Simulation summary

MACE-MPA-0 (machine-learned potential) gives C8H28F10N4O2Ti2 (P21/c, monoclinic) (at a pressure of 2.5 GPa) (remark: not the ground state; without LO-TO splitting) a highest zone-center phonon of 3492 cm⁻¹.
PET-OMat-S (machine-learned potential) predicts that Ga2Ta2Fe (P4/mbm, tetragonal) (remark: without LO-TO splitting) has a highest zone-center phonon of 303 cm⁻¹.
PET-OMat-S (machine-learned potential) gives Fe2ThSi2 (I4/mmm, tetragonal) (-1.2% [100] uniaxial strain) (remark: without LO-TO splitting) a highest zone-center phonon of 419 cm⁻¹.
DFT (LDA) gives GaCdBi2 (Fm-3m) (remark: without LO-TO splitting) a highest zone-center phonon of 89 cm⁻¹.
DFT-PBEsol gives LaLuSi2 (Amm2) (remark: without LO-TO splitting) a highest zone-center phonon of 347 cm⁻¹.
rev-vdW-DF2 predicts that ThOI2 (R3m) (remark: without LO-TO splitting) has a highest zone-center phonon of 337 cm⁻¹.
EAM (force field) predicts that W7Ta (Immm, orthorhombic) (remark: without LO-TO splitting) has a highest zone-center phonon of 229 cm⁻¹.
DFT-PBEsol gives Mg3CdBeSeTe4 (Cm) (remark: without LO-TO splitting) a highest zone-center phonon of 446 cm⁻¹.
PET-OMat-S (machine-learned potential) predicts that WHfO5 (Cm, monoclinic) (remark: without LO-TO splitting) has a highest zone-center phonon of 864 cm⁻¹.
DFT-PBEsol predicts that Hg3Cd3S2Te4 (P3m1, trigonal) (remark: without LO-TO splitting) has a highest zone-center phonon of 269 cm⁻¹.
SevenNet-l3i5 (machine-learned potential) gives Rh5RuAl6 (Cmmm) (remark: without LO-TO splitting) a highest zone-center phonon of 393 cm⁻¹.
SevenNet-l3i5 (machine-learned potential) gives Mn2CoInN (P4/mmm) (remark: without LO-TO splitting) a highest zone-center phonon of 519 cm⁻¹.
SevenNet-l3i5 (machine-learned potential) predicts that PbGaZr4C2 (P-6m2, hexagonal) (remark: without LO-TO splitting) has a highest zone-center phonon of 490 cm⁻¹.
PET-OMat-S (machine-learned potential) gives GaSc2YN4 (Cm, monoclinic) (remark: without LO-TO splitting) a highest zone-center phonon of 614 cm⁻¹.
PET-OMAD-S (machine-learned potential) predicts that Ti5C3P2 (R-3m, rhombohedral) (remark: without LO-TO splitting) has a highest zone-center phonon of 637 cm⁻¹.
PET-OMat-S (machine-learned potential) gives Rh4TiHf3As4 (Pm, monoclinic) (remark: without LO-TO splitting) a highest zone-center phonon of 260 cm⁻¹.
PET-OMat-S (machine-learned potential) gives InGaScBN4 (Pm, monoclinic) (remark: without LO-TO splitting) a highest zone-center phonon of 1003 cm⁻¹.
DFT-PBEsol predicts that AlCu4Y5 (P4/mmm, tetragonal) (remark: without LO-TO splitting) has a highest zone-center phonon of 248 cm⁻¹.
MACE-MPA-0 (machine-learned potential) predicts that Sn2MgSrO6 (R3, rhombohedral) (remark: without LO-TO splitting) has a highest zone-center phonon of 622 cm⁻¹.
PET-OMat-S (machine-learned potential) gives NiMo8 (I4/mmm) (remark: without LO-TO splitting) a highest zone-center phonon of 239 cm⁻¹.
PET-OMat-S (machine-learned potential) predicts that InNaS (R-3m) (remark: without LO-TO splitting) has a highest zone-center phonon of 395 cm⁻¹.
DFT-PBEsol gives NiPd3Mn4 (I4/mmm, tetragonal) (remark: without LO-TO splitting) a highest zone-center phonon of 250 cm⁻¹.
DFT-r2SCAN predicts that WSrF6 (R-3m, rhombohedral) (remark: without LO-TO splitting) has a highest zone-center phonon of 643 cm⁻¹.
r²SCAN+D3(BJ) predicts that C5H5NO3 (Pnma, orthorhombic) (at a pressure of 4 GPa) (remark: without LO-TO splitting) has a highest zone-center phonon of 3243 cm⁻¹.